Simulation summary

Within optB88-vdW, arsenic on the selenium site (site 5 of 7) in SSe₇Sn₄ [P3m1] (1-in-21 replacement) (remark: doubtful) is found to have a total magnetic moment per cell of 0.002 Bohr magnetons and a max. atomic spin moment ms of 0.001 Bohr magnetons.
a S₂TlY(112̄0) slab [R3̄m] (7.9-Å-thick slab) was studied in DFT (PBEsol), where its VBM depth below vacuum equals 4.70 eV.
Within DFT (r2SCAN), lead on the gallium site (site 1 of 2) in AlGaN₂ [P3m1] (1-in-8 replacement) (remark: doubtful: the moment doesn't fit the electron count, so bands are partly filled on this k-mesh) is found to have a total magnetic moment per cell of 0.875 Bohr magnetons and a max. atomic spin moment ms of 0.215 Bohr magnetons.
Within rVV10, a CdMn₂Si(110) slab [P4/mmm] (7.7-Å-thick slab) is found to have an electron work function of 4.60 eV.
A neutral Pt interstitial in Pt [Fm-3m] (27-atom cell, from the pure elements) was studied in DFT (PBE) (remark: doubtful), where its formation enthalpy equals 7.62 eV.
Within DFT (r2SCAN), the (001) surface of CrB [Cmcm] (8.7 Å film) (remark: doubtful) is found to have an electronic DOS in a window of about ±0.2 eV centered on the Fermi energy of 0.565 states/eV per atom, a spin polarisation near the Fermi level of 18.31 % and a max. atomic spin moment ms of 2.355 Bohr magnetons.
Within DFT (r2SCAN), a neutral chromium-on-tungsten antisite defect (next to 4 C and 2 N) in C₂CrN₂W₃ [Fmm2] (biaxially strained by -2.4% in the (001) plane (ordered-cell indices), supercell of 24 atoms) is found to have an electronic DOS in a window of about ±0.4 eV centered on the Fermi energy of 0.363 states/eV per atom.
Within DFT (PBEsol), Ta2Ga3Ag3 [P-4m2] is found to have an electronic DOS in a window of about ±0.4 eV centered on the Fermi energy of 0.728 states/eV per atom.